| Crystal | Functional | Remark | Distance from the Sn atom to its nearest neighbour, S (charge 0) [Å] | Bader charge of the Sn atom (charge 0) [e] | Distance from the H atom to its nearest neighbour, S (charge 0) [Å] | Height of the H atom above the sheet's outer atomic plane (charge 0) [Å] | Bader charge of the H atom (charge 0) [e] | Net spin moment (charge -1) [μB] |
|---|---|---|---|---|---|---|---|---|
| Sn on W's site beside an adatom of H in free-standing monolayer 2H-WS2 | DFT-HSE06 | the same atoms are lower as another defect; such sites, shapes and spins missed their lab check | 2.42 | 1.54 | 1.35 | 1.12 | 0.03 | 0.0 |